First-principles data

At the DFT (r2SCAN) level, CaYPd5AsP (P4mm) shows a theoretical density of 8.172 g cm⁻³, an avg. NN distance r_NN of 2.589 Å, a cell parameter a of 4.214 Å, a lattice parameter c of 8.777 Å and a ⟨d⟩ from the Ca site to its 12 NNs of 2.956 Å.
According to PET-OMAD-S (machine-learned potential), ordered Cd0.6Hg0.4Se (Imm2) has a formation enthalpy of -0.42 eV per atom.
At the LDA (VWN) level, TiMnCo4 (F-43m) (under biaxial strain of +3% in the (001) plane) shows a theoretical electronic band gap of 0.00 eV.
At the EAM (force field) level, CoNi12Au3 (P4/mmm) (remark: without LO-TO splitting) shows a maximum zone-center phonon frequency (no LO-TO splitting) of 284 cm^-1.
According to DFT (r2SCAN), Ti3Ni3PtSb4 (Cm) has an average distance from the Sb site to its first coordination shell of 2.757 Å.
According to hybrid DFT (HSE06), Sr2Cu2O5 (Pbam) has an average volume per atom of 12.3 Å³/atom.
According to DFT (r2SCAN), Ga4SnSb2Te (Fmm2) (under biaxial strain of +1.6% in the (001) plane) has a ΔE vs. the undeformed cell of 3.296 meV/atom and an average in-plane normal stress (+ tensile, − compressive) of 1.144 GPa.
According to vdW-DF-cx, Rb2MgHgF6 (Fm-3m) (remark: without LO-TO splitting) has a maximum zone-center phonon frequency (no LO-TO splitting) of 490 cm^-1.
According to MGGAC, Zr2InSe4 (P2/m) has an electronic DOS in a window of about ±0.2 eV centered on the Fermi energy of 0.384 states/eV per atom.
At the DFT (r2SCAN) level, Ti3RuZn2 (P4/mmm) (+3% uniaxial strain along [001], other dimensions held) shows an electronic DOS in a window of about ±0.2 eV centered on the Fermi energy of 0.451 states/eV per atom, a ΔE vs. the undeformed cell of 6.405 meV/atom and a uniaxial stress (tension positive) of 4.916 GPa.
At the DFT (r2SCAN) level, WCoNiCu (Pmmm) shows an average volume per atom of 12.0 Å³/atom.
According to TM, Y2Mo2O7 (Fd-3m) (at 10 GPa) has a magnetization M of 0.36 μ_B/atom.
According to DFT (r2SCAN), NbGe2 (Pnma) has an average volume per atom of 17.0 Å³/atom.
According to DFT (r2SCAN), ScTiNi2 (P4/mmm) has an electronic DOS in a window of about ±0.2 eV centered on the Fermi energy of 0.890 states/eV per atom and a mean Fermi speed of 3.543 10⁵ m/s.
According to r2SCAN+rVV10, Nb6Pd7 (R-3m) has a formation enthalpy of -0.17 eV per atom.
According to SCAN, Co3GaAl2 (I4/mmm) (I4/mmm configuration, 56% heteroatomic pairs) (remark: doubtful: it includes the strain energy of another functional's geometry) has a formation enthalpy of -0.51 eV per atom.